Simulation summary

| Crystal | Case | Theory | Remark | Result |
|---|---|---|---|---|
| non-crystalline Si3N4 with areal densities of 4.3 F and 4.3 NH per square nanometre | reaction N-H* + MoCl5 → N-MoCl4* + HCl, 1.16 nm² supercell | r2SCAN+rVV10 | this method missed its lab check on barriers; its edge-sharing tetrahedra may be unusually reactive; one patch of a glass that a learned potential made; the slab has a lower form | reaction barrier from the adsorbed state 0.93 eV; apparent barrier (transition state vs. separated reactants) -0.06 eV |
| the reaction BH3* + F* → BH2* + HF* on Mo(110) precovered with 7.1 F per nm² | 1.12 nm² cell | harmonic transition-state theory on RPBE//rev-vdW-DF2 | the layer rearranges into a higher form than its reference, and a lower one may exist | log10 k_fwd (s⁻¹ per site, unit coverages) at 200 °C 1.0; log10 k_fwd (s⁻¹ per site, unit coverages) at 300 °C 3.3; log10 k_fwd (s⁻¹ per site, unit coverages) at 400 °C 4.9 |
| reaction SiH2OCH3* → SiHOCH3* + H* on Si-terminated ZrSi2(021) (axes c < a < b) | - | r2SCAN+rVV10//rev-vdW-DF2 | the same calculation in rev-vdW-DF2 missed its lab check | Ea from the adsorbed reactant 0.54 eV |
| N in place of one Si atom 0.5 Å below the Si-terminated tetragonal WSi2(112) surface | N relaxes off the site | rev-vdW-DF2 | this method missed its lab check on pure metals | formation energy of substitutional N at the Si site relative to NH3(g) − 3/2 H2(g) and Si(s) 1.87 eV; segregation energy relative to the equivalent site 4.4 Å below the surface (negative if this site is favored) -2.05 eV |
| the gas-phase dissociative ionization e⁻ + AlCl2(hfac) → AlCl(hfac) + Cl⁺ + 2 e⁻ | hfac: hexafluoroacetylacetonato | PBE0-D3(BJ)//ωB97X-D3(BJ) | not checked against measurements | minimum energy thermochemically required for the reaction at 0 K 17.42 eV |
| oxidation of GeH(SiH3)2–SiH3 (SiGe model cluster) at the Ge–Si bond by CH3COOOH(aq) | 3 extra explicit waters, c(etchant) = 1 mol/L, oxidation in one step | PBE0-D3(BJ)/SMD//B3LYP-D4 | this method missed its lab check | G(reactant complex) − G(separated reactants) at 25 °C 22.2 kJ mol⁻¹; Gibbs energy of the transition state relative to the separated reactants (Ge-O forms, Si-O forms, Ge-Si breaks, O-O breaks and H transfer, 25 °C) 99.7 kJ/mol; Gibbs free energy of the product complex relative to the separated reactants at 25 °C -372.9 kJ mol⁻¹ |
| outward migration of hydrogen at the Al/Sc-terminated (111) surface of Al3Sc | 9 H adatoms per cell (10.3 per nm²), the least tightly bound one going from its lowest-energy absorbed state 2.15–4.3 Å deep to the lowest-energy one up to 2.15 Å deep, the rest staying on the surface | RPBE on rescaled rev-vdW-DF2 geometries | not checked against measurements | overall energy barrier without zero-point correction 0.06 eV |
| sapphire (Al2O3) | carbon–hydrogen defect pair (C_O–H_i), charge state +3, C1 symmetry | PBEsol at r2SCAN's lattice | - | C–H bond length at the defect 1.084 Å |
| amorphous oxide of In and Ga in the atomic ratio 1:5 | Ga atom (neighbours O at 1.84, 1.84, 1.85 and 1.90 Å; nearest metal Ga at 3.17 Å; 4.08 Å from the defect) at an O vacancy (charge +1; the missing O was bonded to 3 Ga; nearest metals Ga at 1.6 Å, Ga at 1.8 Å, Ga at 2.1 Å, Ga at 3.2 Å and Ga at 3.9 Å) | r2SCAN | not checked against measurements; a learned potential made the glass; this method's Ga and In couplings were 30 to 70% too small in two measured radicals; the isotropic part lacks core polarization; this form is never the stable one in HSE06 | isotropic component of the ⁶⁹Ga hyperfine coupling tensor 71.1 MHz; smallest-magnitude ⁶⁹Ga A-tensor principal value 67.6 MHz; principal value of A(⁶⁹Ga) with the second-largest magnitude 67.7 MHz; principal ⁶⁹Ga HFCC (largest in magnitude) 78.1 MHz |
| rhombohedral LaAlO3 | magnesium–nitrogen defect pair (Mg_Al–N_O), charge +3, C1 symmetry, local vibrational mode: the 2nd highest of 2 found about its light atoms, mainly a stretch of O-N | HSE06 at r2SCAN's lattice | its lab check passed, but had no case like this; the defect has a further local mode, which wasn't calculated | harmonic vibrational frequency 1075 1/cm |
| clean Ru(0001) surface after uptake of 23.8 F atoms/nm² | removal of one surface atom as RuF4(g), 0.76 nm² surface cell | r2SCAN+rVV10 | not checked against measurements; a rebuilt layer, which a real surface needn't reach; an upper bound | E_rem, lowest value among the sites found, any ligands sourced from the surface 2.07 eV |
| bond scission step Si(CH3)3(OC(CH3)(CHC(CH3)(O)))(ad) → Si(CH3)2(OC(CH3)(CHC(CH3)(O)))(ad) + CH3(ad) at the (111) face of Ir | - | RPBE//rev-vdW-DF2 | not checked against measurements | reaction energy with each species adsorbed separately -0.55 eV |
| amorphous InGaZnO4 surface with OH at an areal density of 6.9 nm⁻² | surface Ga atom (bonded to H and 3 O; 1.0 Å below the adsorbate-free surface's top heavy atom) beside reacted SiH(NMe2)3 (split into C6H18N3Si (on O) and H (on Ga)), at a coverage of 0.86/nm² | HSE06 ΔSCF on r2SCAN+rVV10 geometries | its lab check passed, but had no case like this; one small patch, and a learned potential made the glass; the surface is metastable, as it has a lower form; its calibration, in a metal, may not carry over; other products may be lower | Ga 2p3/2 XPS peak position on a binding-energy scale zeroed at the adsorbate-free surface's vacuum level and calibrated with one measured line 1122.05 eV |
| glassy HfOF2 | top Hf atom (originally bonded to 6 F), 1.39 nm² surface cell | r2SCAN+rVV10 | one site of one small amorphous model | Bader atomic charge of Hf 2.90 e; length of the shortest bond between Hf and a surface atom 2.01 Å |
| gas-phase reaction Al(nPr)Cl2 → AlHCl2 + propene | - | PBE0-D3(BJ) | not checked against measurements | reaction enthalpy change, ΔH_rxn (298 K) 133.7 kJ mol⁻¹; ΔrS(298 K, 1 bar) 155 J/(mol K) |
| otherwise H-covered Si(001)-2×1, strained by −1.5% in its plane | reaction Cl* + H* → HCl(g) (recombinative desorption; both atoms leave one Si atom) with both atoms from the first of two neighbouring top atoms that aren't dimerised (SiH-Cl and SiH-H), 2.29 nm² cell | r2SCAN+rVV10 | - | transition-state interatomic distance of the H–Cl bond made in the reaction 1.47 Å; R(Si-H) in the transition-state geometry, bond broken 1.76 Å; R(Si-Cl) in the transition-state geometry, bond broken 2.87 Å; lower bound on the size of the imaginary frequency along the reaction coordinate at the TS 201 1/cm |
| amorphous SiO2 with a methylated surface, used as a model of SiOCH, having 2.8 Si-CH3 and 1.4 OH per square nanometer | inhibitor layer of acetic acid (bound by AcOH + OH* → C2H3O2* + H2O), 1.45 nm² supercell | r2SCAN+rVV10 | this method missed its lab check on layers' densities and losses; another form might fill its gaps; one patch of a glass that a learned potential made; the slab may have a lower form | ΔE per molecule added, θ = 0 → 0.7 nm⁻² 0.01 eV; ΔE per molecule added, θ = 0.7 → 1.4 nm⁻² 0.78 eV |
| rearranged bare β-Ga2O3(010) after 2-for-1 replacement of oxygen by bromine (5.1 O replaced per nm²) | 1.37 nm² surface cell | r2SCAN+rVV10 | a rebuilt layer, which a real surface needn't reach | mean Bader charge before modification of surface Ga bonded to 1 Br of the added atoms 1.95 e; post-modification mean Bader charge of surface Ga bound to 1 added Br 1.85 e; mean Ga–O back-bond length before modification, for back bonds that stay intact, surface Ga bonded to 1 of the added Br 1.942 Å; average length of the unbroken Ga–O back bonds after surface modification, for surface Ga atoms with 1 added Br attached 1.920 Å |
| an adlayer of SiF on Rh(211) | 1.07 nm² cell | r2SCAN+rVV10//rev-vdW-DF2 | the slab's lower magnetic state isn't used | Ē_f per adsorbate (θ = 0.9 nm⁻², zero of energy: HF(g), SiH4(g), H2(g)) -4.23 eV; Ē_f per adsorbate (θ = 3.7 nm⁻², zero of energy: HF(g), SiH4(g), H2(g)) -4.08 eV; Ē_f per adsorbate (θ = 5.6 nm⁻², zero of energy: HF(g), SiH4(g), H2(g)) -3.82 eV; Ē_f per adsorbate (θ = 7.5 nm⁻², zero of energy: HF(g), SiH4(g), H2(g)) -3.65 eV; Ē_f per adsorbate (θ = 9.4 nm⁻², zero of energy: HF(g), SiH4(g), H2(g)) -3.54 eV; Ē_f per adsorbate (θ = 11.2 nm⁻², zero of energy: HF(g), SiH4(g), H2(g)) -3.36 eV |
| few-layer MoSe2 (N = 3) in the AbA CaC AbA configuration | planes listed from the bottom, A/B/C for anions, vertical displacement field given as D/ε0, positive values point upward, atomic coordinates frozen | r2SCAN+rVV10 | not checked against measurements | α⊥/(ε_0A) (electronic polarizability normalized by area A, slope of potential step vs. field) 16.74 Å |
| intermediate that forms as the OH⁻ ion splits the Si–O bond of an aqueous Si(OH)3-OSi(OH)3 cluster used to model SiO2 | 2 further explicit waters, etchant at 1 mol/L, associative path; at this point: adduct | ωB97M-V/SMD//B3LYP-D4 | - | Si–O(leaving group) Wiberg bond index 0.54; IAO charge on the central Si atom 1.87 e; IAO partial charge of the leaving oxygen atom -1.04 e |
| bare AlN(10-10) | C atom (in CH3AlCl; bonded to 3 H and Al) of reacted AlMe2Cl (split into CH3AlCl (on Al and N) and CH3 (on Al)), coverage 1.08 per nm² | HSE06 ΔSCF on r2SCAN+rVV10 geometries | not checked against measurements; other products may be lower | C 1s binding energy shift relative to C bonded to 3 H and Al in gas-phase AlMe2Cl -1.57 eV |
| the gas-phase dissociative ionization e⁻ + SiPhCl2 → SiCl2⁺ + Ph + 2 e⁻ | - | r2SCAN-D4//ωB97X-D3(BJ) | not checked against measurements | minimum energy thermochemically required for the reaction at 0 K 11.88 eV |
| amorphous multicomponent oxide with In, Ga and Zn cations in a mole ratio of 1:4:1 | In atom (neighbours O at 2.09, 2.09, 2.12, 2.21 and 2.30 Å; nearest metal Ga at 3.11 Å; 4.92 Å from the defect) at an O vacancy (charge +1; the missing O was bonded to 3 Ga and 1 Zn; nearest metals Ga at 1.7 Å, Ga at 2.0 Å, Ga at 2.4 Å, Zn at 2.6 Å and Ga at 3.6 Å) | HSE06 on r2SCAN geometries | a learned potential made the glass; this form is never the stable one in HSE06 | atomic s spin population ρs in the PAW sphere 0.004 electrons; on-site p spin magnetisation within the PAW radius 0.002 electrons; nd↑ − nd↓ in the atom's PAW sphere 0.000 electrons |
| splitting of the adsorbed aluminum acetylacetonate complex Al(acac)I2 into surface-bound Al(acac)I and I species on NiAl(110) terminated by a mixed Al–Ni plane | acac: acetylacetonate | harmonic transition-state theory on r2SCAN+rVV10//rev-vdW-DF2 | the same calculation in rev-vdW-DF2 missed its lab check on barriers | base-10 logarithm of the forward reaction rate constant in s⁻¹ at 200 °C 9.7; base-10 logarithm of the forward reaction rate constant in s⁻¹ at 300 °C 10.2; base-10 logarithm of the forward reaction rate constant in s⁻¹ at 400 °C 10.6; 300 °C reverse rate constant per site at unit coverages, log10(k/s⁻¹) -0.3; log10 of the probability of reaction per surface impingement from the gas at 300 °C 0.0 |
| vacancy-compensated Mg-doped wurtzite GaN (Mg on 6.25% of cation sites, vacancies on 2.08% of N sites) | cell and ions relaxed to zero stress, one Ga45Mg3N47 SQS cell, single ferroelectric domain | r2SCAN | not checked against measurements | piezoelectric stress coefficient e33 0.80 C/m²; piezoelectric stress coefficient e31 -0.45 C/m²; piezoelectric stress coefficient e15 -0.29 C/m²; effective thin-film piezoelectric coefficient e31,f -0.65 C/m² |
| silicon-rich hydrogenated amorphous silicon nitride (SiN:H) with 13% H (modelled as Si52N56H16) | reaction Si-Si + H2O → Si-OH + H-Si of one molecule with one Si-Si bond, at one 2.6 Å bond picked for a low transition state, with the attacked Si bonded to 2 N and 2 Si, and the leaving Si to 1 N and 3 Si at angles of 109°, 112° and 126° to the bond | r2SCAN on r2SCAN+rVV10 geometries | the same calculation in r2SCAN+rVV10 missed its lab check on reaction energies; the glass is a bond-switching model | energy change on reaction, starting from the free gas and the gas-free glass (negative when favoured) -1.01 eV |
| amorphous In-Ga-Zn oxide (In:Ga:Zn = 3:1:1) | O atom (bonded to 2 In, 1 Ga and 1 Zn at 1.85 to 2.25 Å), defect-free, quenched sample 2 | r2SCAN with semicore states | such values missed their lab check; a learned potential made the glass | NQCC C_Q for ¹⁷O 3.07 MHz |
| isolated slab with 8 metal-atom layers built from bulk P21/c ZrO2 in the (011) orientation | 1 × (2 N replacing 3 O) per surface in a 38 Å² cell | r2SCAN+rVV10 | not checked against measurements; the k-mesh can miss a band edge | electron affinity (EA) based on the bulk conduction band edge, averaged over the top and bottom surfaces 1.69 eV |
| gaseous GaH3(AsH3) | name: (arsine)trihydridogallium | ωB97M-V//ωB97X-D3(BJ) | - | change in cation energy upon geometry optimization from the neutral structure -1.07 eV |
| D0a MoNi3 | top surface (011), transport along [100], monocrystalline, completely diffuse boundary scattering, cell chosen with a < b | r2SCAN + a Boltzmann size-effect model | not checked against measurements; its bulk resistivity comes from a calculation that missed its lab check | resistivity at 295 K for a film thickness of 5 nm 72.6 μΩ·cm; resistivity at 295 K for a film thickness of 10 nm 57.4 μΩ·cm; resistivity at 295 K for a film thickness of 20 nm 50.2 μΩ·cm |
| excess Co atom in non-crystalline Al2O3 | in charge state 0, mean value across supercells | DD-PBE0 on r2SCAN geometries | not checked against measurements; a learned potential made the glass; charge or spin leaves the guest in some cells; an electronic state is unsure | Em for migration 10 Å away from the lowest-energy site 2.19 eV |